First-principles data

Within HSEsol, the (11-20) surface of V2CGe (space group P63/mmc) (4.5 Å film) is found to have a calculated VBM–CBM gap of 0.00 eV. Experiment gives bulk V2CGe (MAX phase, P63/mmc) a band gap of 0 eV (a metal, no gap).
Ga substituting for Si (8-fold site) in BaPd6Si4 (space group P-6m2) (1 in 12) was studied in GGA-PBEsol, where its DOS near E_F (about ±0.4 eV) equals 0.418 states/eV per atom.
Within r2SCAN+SOC, the neutral magnesium vacancy in hexagonal Rh₂Sc₃Mg₃ (space group P-62m) (24-atom cell) is found to have a DOS near E_F (about ±0.4 eV) of 0.666 states/eV per atom.
A substitutional fluorine impurity at the oxygen site (next to 2 Ta) in trigonal Ta₂Ba₃NaO₉ (space group P-3m1) (1 in 18) was studied in HSE, where its DOS near E_F (about ±0.4 eV) equals 0.369 states/eV per atom.
A neutral Br vacancy in RbKBrI (space group P4/mmm) (32-atom cell) was studied in r²SCAN, where its total spin moment per cell equals 1 μ_B and its largest local spin magnetic moment μ_spin equals 0.009 μ_B.
monoclinic Au₂Fe₇AlZr₂ (space group Pm) (far pair) was studied in PBEsol+DMFT, where its largest persistent d-electron local moment in the paramagnet equals 1.792 μ_B and its largest unscreened (instantaneous) d-shell local moment equals 2.360 μ_B.
Within GGA-PBEsol, a neutral P interstitial in RbNa2Cu3P2 (space group R-3m) (32-atom cell, from the pure elements) is found to have a defect formation energy of 1.68 eV.
Within HSE12, Ti10Ga3As3 (space group P-62m) is found to have a DOS near E_F (about ±0.4 eV) of 0.372 states/eV per atom.
Within GGA-PBEsol, tetragonal Co₃Rh (space group P4/mmm) is found to have a lowest Γ-point phonon frequency excluding acoustic modes (imaginary reported as negative) of 131.5 1/cm.
an orthorhombic CdAs₂(010) slab (space group Pna2₁) (8.5 Å film) was studied in PBEsol+D3(BJ), where its vacuum work function equals 4.78 eV.
a tetragonal Ru₂YbGe₂(100) slab (space group I4/mmm) (8.4 Å film) was studied in r2SCAN-L (remark: doubtful: it includes the strain energy of another functional's geometry), where its E_surf equals 1.73 J/m^2.
tetragonal CoMo₃V₄ (space group P4/mmm) was studied in N12, where its DOS near E_F (about ±0.4 eV) equals 1.010 states/eV per atom, its spin polarization near the Fermi level equals 7.90 % and its largest local spin magnetic moment μ_spin equals 0.873 μ_B.
trigonal W₄NbTa (space group P-3m1) was studied in SOGGA, where its DOS near E_F (about ±0.2 eV) equals 0.439 states/eV per atom.
monoclinic WNb₂HfC₄ (space group Cm) was studied in r²SCAN, where its Debye temperature Θ_D from the average sound velocity equals 643.9 K.
Ti6MoCo5 (space group Immm) was studied in BEEF-vdW (remark: doubtful: it includes the strain energy of another functional's geometry), where its ΔH_f equals -0.34 eV per atom.
Within r²SCAN, the neutral iron vacancy (site 2 of 6) in orthorhombic GaFe₁₄Ge (space group Cmmm) (32-atom cell) is found to have an average outward breathing displacement of the defect's nearest neighbours of -0.117 Å and a maximum change in position of a host atom of 0.148 Å.